DFT results

r2SCAN+SOC run on SnTe [P-3m1], neutral Sn vacancy, 36-atom cell finished: DOS within ~0.4 eV of EF = 0.231 states/eV per atom
DFT (PBEsol) run on barium zirconium nitride BaZrN2 [I-42d, No. 122] finished: formation enthalpy = -1.3 eV/atom
r2SCAN+SOC run on C5 Nb1 Si2 Ti2 [P3m1, No. 156], neutral C_{Si} (site 1 of 2), 30-atom cell, from the pure elements finished: defect formation energy = 4.5 eV
DFT (r2SCAN) run on IrCu [P4/nmm] finished: calculated electronic band gap = 0.0 eV